When Ti₄CoCu₃ (space group I4mm, no. 107) ((001) biaxial strain, ε = +1.6%) is calculated with EAM (force field), the volume per atom is 14.8 Å^3/atom.

We ran AM05 on PtZr (space group Pm3̄m, no. 221) and found that its DOS near EF (about ±0.2 eV) is 1.043 states/eV per atom and its mean Fermi velocity ⟨vF⟩ is 5.450 10⁵ m/s.

We ran DFT (PBEsol) on BaRu₂SiP (space group I4mm, no. 107) and found that its softest optical mode frequency at q = 0 (negative if unstable) is 100.3 cm-1.

We ran rVV10 on C22H25Br2NO2S2Sn (space group P-1) and found that its softest optical mode frequency at q = 0 (negative if unstable) is 22.05 cm-1.

When MgZnHfO₄ (space group Imma, no. 74) is calculated with evGW@r2SCAN, the calculated minimum direct energy gap is 6.220 eV.

We ran SevenNet-l3i5 (machine-learned potential) on TaRu₂Co (space group Pmm2, no. 25) and found that its volume per atom is 14.1 Å^3/atom.

When Nb₈Re (space group I4/mmm, no. 139) (P = 8 GPa) is calculated with hybrid DFT (HSE06), the calculated band gap is 0.00 eV.

When Ga₃Te₄ (space group C2/m, no. 12) is calculated with DFT (LDA), the volume per atom is 27.3 Å^3/atom.

When TiNb₂WC₄ (space group R3m, no. 160) is calculated with HSE12s, the DOS near EF (about ±0.2 eV) is 0.281 states/eV per atom.

We ran PET-OMat-S (machine-learned potential) on Pt₂PdSi₂ (space group P4/mbm, no. 127) and found that its bulk modulus B is 185 GPa.

We ran DFT (r2SCAN) on MgRh₄Ga₃ (space group R3̄m, no. 166) (P = 8 GPa) and found that its DOS near EF (about ±0.2 eV) is 0.174 states/eV per atom.

When VFe₃ (space group Pm3̄m, no. 221) is calculated with DFT (r2SCAN) (remark: doubtful), the DOS near EF (about ±0.2 eV) is 0.972 states/eV per atom, the mean Fermi velocity ⟨vF⟩ is 2.165 10⁵ m/s, the spin polarization P close to the Fermi level is -93.71 %, the elastic tensor component C11 is -59.72 GPa, the elastic tensor component C12 is 267.1 GPa and the elastic tensor component C44 is -181.5 GPa.